Simulation summary

DFT-r2SCAN run on potassium bismuth oxide (KBiO2) (space group #15) finished: electron effective mass = 0.61 m0
r2SCAN+rVV10 run on C10H9Cl2N3Zn (space group P-1) finished: electron effective mass = 8.20 m0